ωB97M-V/SMD//B3LYP-D4 gives the second intermediate in the aqueous cleavage of the Si-As bond of SiH2(OH)-AsH2 (a cluster model of arsenic-doped silicon) by water (helped by NH3) (3 further explicit waters, etchant at 1 mol/L, associative path; at this point: with the bond broken and a new group on the center) a partial charge on the central Si from IAO population analysis of 1.36 e and an IAO partial charge of the leaving arsenic atom of -0.67 e.
PBEsol on HSE06 geometries gives Ag replacing Ti (AgTi) in rutile (TiO2) (charge 0, spin 1/2, about D2h symmetry, nucleus: O with 3 Ti at 1.95 to 1.97 Å, 4.54 Å from the atom with the most spin, mean of 2 alike) (remark: this charge is never the stable one) an a_iso(¹⁷O) of -5.62 MHz, an anisotropic ¹⁷O hyperfine coupling constant b (A∥ = a + 2b) of -1.99 MHz, a ¹⁷O quadrupole coupling constant of 0.96 MHz and a local spin population from Voronoi analysis of 0.014 electrons.
HSE06 hybrid DFT predicts that an O vacancy with one H 2.9 Å away (charge 0; as H on metal; the missing O was bonded to 3 In and 1 Ga; the metals nearest to the vacant site are In at 1.8 Å, In at 2.2 Å, Ga at 2.2 Å, In at 3.4 Å and In at 3.6 Å) in amorphous InGaZnO4 (a-InGaZnO4) (remark: not checked against measurements; a learned potential made the glass; it may ionize in a larger cell) has an energy relative to the average of the two neighboring charge states (positive if this form is never stable) of 1.75 eV.
r²SCAN+rVV10 predicts that an O vacancy near the interface of amorphous Al2O3 on amorphous SiO2 (6.1 Å into the amorphous SiO2 from interface 1, total charge 0, reaction: among the atoms of Si-Si + a free H atom, a step that forms Si-H) (remark: one path at one site in one model; a more direct path may be much lower; may include a change elsewhere in the stack; not checked against measurements) has a TS energy vs. the neutral site alone plus a free H atom of -0.12 eV.
r²SCAN+rVV10 with HSE06 band edges predicts that B replacing Sb (BSb) in stibnite Sb2S3 (4c Wyckoff site, 6 S neighbors at an average of 2.84 Å, chemical potentials referenced to the elemental phases (Δμi = 0)) (remark: not checked against measurements) has a formation energy with the Fermi level at midgap of 0.43 eV and a favoured charge state with the Fermi energy at the middle of the band gap of 0.00 e.
HSE06-D3(BJ)//r²SCAN+rVV10 predicts that the reaction N-H* + N-Mg(C5H5)* → (N)2Mg* + CpH (later ligand exchange; following N-H* + MgCp2 → N-Mg(C5H5)* + CpH; the grafted Mg is bonded to one N and two NH2 of the surface) on β-Si3N4(0001) functionalized with 6.0 NH2 and 6.0 NH per square nanometer (in-plane supercell area of 1.50 nm²) (remark: not checked against measurements) has an E(separated products) − E(initial state) of 1.94 eV, an E_adsorbed products − E_reactants, before desorption of 1.31 eV and an E_des of the gas-phase product of 0.63 eV.
PBEsol with spin–orbit coupling + Landauer transport gives Mg-doped Σ5 (310)[001] symmetric tilt grain boundary in fcc Ir (solute in place of Ir, solute density per area 1.07 nm⁻²) (remark: the same calculation in r2SCAN missed its lab check on pure metals' clean boundaries; may not be converged) an added area-specific resistance vs. the undoped boundary of -0.031 fΩ m², a specific resistance (resistance × area) of 0.794 fΩ m², a 1 − T̄ (T̄ = mean electron transmission probability) of 60.8 % and a Landauer G/A of 0.7653 ×10¹⁵ S/m².
HSE06 hybrid DFT predicts that a complex of one oxygen vacancy and 2 fluorine atoms near the interface of orthorhombic-phase Hf0.5Zr0.5O2(100) on amorphous SiO2 (depth in a-SiO2 = 1.9 Å, relative to interface 1) (remark: one site in one model; not checked against measurements) has a total binding energy with respect to 2 isolated F atoms (positive = stable), with the charge state held at 0 of 8.96 eV, a binding energy (positive if bound) relative to 2 free F atoms (Fermi level at mid-gap of orthorhombic Hf0.5Zr0.5O2) of 8.96 eV and a binding energy (positive if bound) relative to 2 free F atoms (Fermi level at the CBM of orthorhombic Hf0.5Zr0.5O2) of 8.96 eV.
HSE06 hybrid DFT gives an oxygen–zirconium divacancy (VO–VZr) in HfZrO4 (Pc, No. 7) (O site, CN = 1 Hf + 2 Zr, ⟨d⟩ = 2.11 Å, M = 1 μB (q = +1) and 0 μB (q = 0), metastable geometry for q = +1) (remark: such energies were too low in their lab check) a vertical luminescence energy for conduction-band electron capture, initial defect charge +1 of 3.25 eV.
rev-vdW-DF2 gives the band of the antisymmetric Si-Cl stretch of Cl bonded to Si (mixed with the skeletal bend at Si bonded to three Cl and O; 3 modes per cell) at the reacting site after the step Hf-O-H* + SiCl4 → Hf-O-SiCl3* + HCl (earlier: HfCl4 binds at O-H and loses Cl as HCl, then H2O replaces the grafted group's Cl with OH, releasing HCl (three times)) on α-cristobalite SiO2(101) with a single-silanol density of 4.9 nm⁻² (in-plane cell area of 1.6 nm²) (remark: such values missed their lab check in r2SCAN+rVV10; the product may have lower forms) an ω_harm (intensity-weighted mean) of 593 cm-1.
rev-vdW-DF2 gives SiCl2I2* dissociation to SiCl2I* and I* on NiSi(010) with mixed Ni/Si termination (indexed with b < a < c) (remark: not checked against measurements) a reaction energy for separately adsorbed reactants and products of -1.47 eV.
transition-state theory with Eckart tunneling on ωB97M-V//ωB97X-D3(BJ) predicts that the gas-phase oxidative addition Ir(C2H4)(acac) + CH3CH2I → Ir(C2H4)(C2H5)(acac)I (acac: acetylacetonate) (remark: this method missed its lab check on rates; overstated, as the saddle lies below the reactants; may be far slower at low pressure; backside and radical paths weren't searched) has a log₁₀ of the second-order rate constant (cm³ molecule⁻¹ s⁻¹) in the infinite-pressure limit at 100 °C of -10.7, a log₁₀ of the second-order rate constant (cm³ molecule⁻¹ s⁻¹) in the infinite-pressure limit at 200 °C of -11.7, a log₁₀ of the second-order rate constant (cm³ molecule⁻¹ s⁻¹) in the infinite-pressure limit at 300 °C of -12.4 and a log₁₀ of the second-order rate constant (cm³ molecule⁻¹ s⁻¹) in the infinite-pressure limit at 400 °C of -12.8.
RPBE predicts that He trapped at a vacancy in Co (P63/mmc) (ferromagnetic, He next to 12 Co) (remark: not checked against measurements) has a binding energy Eb between the vacancy and the He interstitial (zero-point vibrations omitted, positive if binding is favourable) of 2.50 eV and an interstitial He–vacancy binding energy including zero-point energy (positive = attractive) of 2.52 eV.
r²SCAN+rVV10 on rev-vdW-DF2 geometries predicts that an ordered monolayer of the thiol C18H38S (R-SH → RS* + H*, R = octadecyl, H* on a surface anion) on clean RuO2(110) (areal density 2.55 nm⁻², 1-molecule supercell) (remark: not checked against measurements; r2SCAN+rVV10's magnetism here may be an artefact; without spin, though the layer may be magnetic) has an average reaction energy per adsorbate (uncoated surface and gas as reference, negative = favourable) of -3.93 eV.
rev-vdW-DF2 predicts that the reaction MoO2F2* → MoOF2* + O* on Mo(110) precovered with 10.7 NH per nm² (1.12 nm² cell) (remark: this method missed its lab check on clean surfaces' barriers; the barrier may be too high, as the path starts above the reactants' lowest state; the saddle has no imaginary mode on a rigid slab; the layer rearranges into a higher form than its reference, and a lower one may exist; the clean surface was searched harder than the layer; the saddle is mainly another motion than the bond's breaking) has a TS energy shift, covered minus clean surface, gas-referenced of 1.85 eV.
DD-PBE0 on HSE06 geometries gives N replacing O neighboring Zn replacing Sn (NO–ZnSn) in rutile SnO2 (P4_2/mnm, No. 136) (charge +2, spin 1/2, about C1 symmetry, nucleus: O with 1 N at 1.36 Å and 2 Sn at 2.21 to 2.26 Å, 1.36 Å from the atom with the most spin) an a_iso(¹⁷O) of -7.40 MHz, an anisotropic ¹⁷O hyperfine coupling constant b (A∥ = a + 2b) of -15.4 MHz, a ¹⁷O quadrupole coupling constant of -12.3 MHz and a local spin population from Voronoi analysis of 0.083 electrons.
TASK on r²SCAN geometries predicts that diamond-cubic Ge (Fd-3m) with 3.12% of its atoms replaced by Zn (1.4×10²¹ cm⁻³) (periodic arrangement of neutral dopant atoms, undoped bulk r2SCAN cell dimensions, without spin-orbit coupling, E_CBM evaluated at L) (remark: not checked against measurements; the Fermi level is uncertain) has a hole Fermi energy measured down from the top of the valence band of 0.851 eV and an EC − EF of 1.475 eV.
PBEsol (partly with r²SCAN force constants) + T-matrix gives Pd replacing Mg (PdMg) in MgO (Fm-3m, No. 225) (charge-neutral, N↑ − N↓ = 2) (remark: not checked against measurements; leaves out scattering by the defect's spin or reorientation) a ν_res, lowest resonant scattering frequency of phonons, sharp or broad, from phase shifts of 4.8 THz.
PBEsol on r²SCAN geometries predicts that the recoil ejection of F from the surface of initially adsorbate-free Al(110) slab with F added at an areal density of 13.3 nm⁻² (0.90 nm² slab at 0 K, outermost F launched along the outward normal, 1 bond to substrate Al) (remark: the same calculation in r2SCAN missed its lab check on differences between elements' cohesive energies) has a neutral F removal energy at frozen geometry of 7.26 eV.
RPBE ΔSCF on r²SCAN+rVV10 geometries gives a C atom (bonded to 3 H and C) of intact adsorbed EtSH on bare Ta(110) surface (surface coverage 0.81 nm⁻²) (remark: not checked against measurements; at best metastable, as a reacted form is lower; a charge-transfer final state, so the main line may lie higher) a core-level C 1s binding-energy shift (relative to C bonded to 3 H and C in gaseous EtSH, after adding the adsorbate-free surface's work function) of -0.99 eV.
HISS gives a substitutional Zn dopant neighboring a substitutional Zn dopant (ZnSi–ZnSi) in diamond cubic Si (spin magnetic moments of 1 and 0 μB in charge states -1 and -2, respectively) (remark: from an extrapolated curve; such barriers missed their lab check, and real ones can be far lower) a classical activation energy for hole capture at charge -2, from the CC diagram of 2.10 eV.
PBEsol on r²SCAN geometries predicts that a primary Al recoil in AlN (P6_3mc, No. 186) (wurtzite lattice, 4 N nearest neighbours, simulation cell of 192 atoms at 0 K, initial velocity at roughly 3° to [000-1] and 69° to the direction towards a bonded neighbour, along a line passing 0.2 Å from the N atom 3.1 Å in front, a single 106 eV recoil event) (remark: not checked against measurements) has a stored defect energy after relaxation of 11.40 eV.
LAK on r²SCAN geometries predicts that a Ga atom (bonded to 4 O; 2.78 Å from the defect) at interstitial H (charge -1; as H on metal; nearest metals In at 1.7 Å, Ga at 2.6 Å, In at 2.7 Å, Ga at 2.8 Å and Zn at 2.8 Å) in a-In–Ga–Zn–O with cation ratio In:Ga:Zn = 1:4:1 (remark: such values missed their lab check; a learned potential made the glass; usually not the lowest form at this charge) has a C_Q(⁷¹Ga) of 21.6 MHz.
DLPNO-CCSD(T)/CBS//B3LYP-D4 plus ωB97M-V/SMD solvation gives the aqueous cleavage of the Si-C bond of SiF3-CH2Cl (a cluster model of a low-k film, as made or after a plasma) by acid hydrolysis with H3O⁺ (3 further explicit waters, etchant at 1 mol/L, associative path) (remark: this method missed its lab check; probably too high, as the hydronium must stay beside the bond) a Gibbs free energy barrier at 25 °C (largest rise from the reactants or any preceding minimum) of 194.4 kJ mol⁻¹ and a common logarithm of the transition-state theory (TST) rate per bond per second in 1 molar etchant at 25 °C of -21.3.